Simulation summary

Q: What does DFT (r2SCAN) give for Pb2TiRuO6 [Pmm2]?
A: The highest spin magnetic moment among all atomic sites is 1.101 Bohr magnetons.

Task: estimate the rigid-ion Morse (force field) result for Sn3SiO8 [Cmmm] (at 10 GPa).
Answer: mean atomic volume 10.6 Å³/atom